Formula & Space group & System & Functional & Largest host-atom relaxation distance [Å] \\
\hline
Si7CGe6 & P1 & point defect Vac_{Si}[0] (site 5 of 7), simulation box of 28 atoms & DFT-LDA & 0.565 \\